Computed values

Compound & Space group & Theory & Remark & Energy of mixing from MgZnPtO4 and MgCdPtO4 in the Imma structure [meV/atom] \\
\hline
Mg2ZnCdPt2O8 & Imm2 & HSE06 & doubtful: it includes the strain energy of another functional's geometry & 11.48 \\